Crystal	Symmetry	System	experiment	Method	Remark	ΔEf [eV/atom]
Ge3SnSi2N8	Pm	-	-	MACE-MPA-0 (machine-learned potential)	-	-0.35
HfTiRuCu	P4mm	-	-	GGA-PBE	doubtful: it includes the strain energy of another functional's geometry	-0.39
Ru₂CoNiSi₈	C2/m	-	-	MACE-MPA-0 (machine-learned potential)	-	-0.38
Pb2SnS2Se	P3m1	-	-	MACE-MPA-0 (machine-learned potential)	-	-0.50
ScTa₂NbRe₂	Cm	-	-	PET-OMAD-S (machine-learned potential)	-	-0.10
PtNiGe	Pmmn	-	-	vdW-DF-C09	doubtful: it includes the strain energy of another functional's geometry	-0.23
WMoSi₄	C2/m	-	-	r²SCAN	doubtful: it includes the strain energy of another functional's geometry	-0.38
HfSTe	P3m1	sheet, 1-layer slab	-	rev-vdW-DF2	-	-1.23
Sn₂SSe	Pmc2₁	sheet, 1-layer slab	-	PET-OMat-S (machine-learned potential)	doubtful: it includes the strain energy of another functional's geometry	-0.41
Hf₆Al₂CN	C2/m	-	-	PET-OMAD-S (machine-learned potential)	-	-0.84
AlNi	C2/m	-	AlNi (cubic, Pm-3m): formation enthalpy = -118.4 kJ/mol (298 K)	GGA-PBE	-	-0.58
TaNbN₂	Pc	-	-	AM05	-	-1.44
CaMgRh₄O₈	F4̄3m	-	-	r²SCAN	doubtful: it includes the strain energy of another functional's geometry	-1.46
Cu₃TaSeS₃	R3m	-	-	r2SCAN+rVV10	doubtful: it includes the strain energy of another functional's geometry	-0.71
Al₈AsP₃Sb₄	I4̄m2	-	-	GGA-PBE	-	-0.35
sphalerite ZnTe	-	-	formation enthalpy = -28.5 kcal/mol (298 K)	MACE-MPA-0+D3(BJ) (machine-learned potential)	-	-0.38
K₂Pb₃P	R3̄m	-	-	DFT-LDA	-	-0.20
Pb3SO6	P21/m	sheet, 1 layer	-	MACE-MPA-0 (machine-learned potential)	doubtful: it includes the strain energy of another functional's geometry	-1.44
Co₄HfZrSiGe₃	Amm2	-	-	GGA-PBEsol	-	-0.60
In₂TeSe	R3m	sheet, 1-layer slab	-	PBE+D3	-	-0.37
InAlP2	Cm	-	-	GGA-PBEsol	-	-0.37
HfTiCl₈	P1̄	-	-	SevenNet-0+D3(BJ) (machine-learned potential)	-	-1.87
NbWTe4	Pmn21	-	-	GGA-PBE	doubtful: it includes the strain energy of another functional's geometry	-0.24
AlP₃O₉	Cc	-	-	PBE+D3	doubtful: it includes the strain energy of another functional's geometry	-2.30
GeP	C2/m	sheet, 1-layer slab	-	PBEsol+D3(BJ)	doubtful: it includes the strain energy of another functional's geometry	0.15
Hf₂TiCo₃Ge₂Si	Pm	-	-	GGA-PBEsol	-	-0.74
TiGeSi	C2/c	-	-	DFT-LDA	-	-0.58
Cd₃ZnTe₂Se₂	Cmm2	-	-	MACE-MPA-0+D3(BJ) (machine-learned potential)	-	-0.46
W2TaMo	Ama2	-	-	MS2	doubtful: it includes the strain energy of another functional's geometry	0.12
MnFe₂Pt₃Ni₆	Pmm2	-	-	vdW-DF-cx	doubtful: it includes the strain energy of another functional's geometry	-0.17
YCo₂Au₂As₂	Pm	-	-	PET-OMat-S (machine-learned potential)	-	-0.32
Cu₂Ag₄GaSn	Amm2	-	-	DFT-LDA	doubtful: it includes the strain energy of another functional's geometry	0.05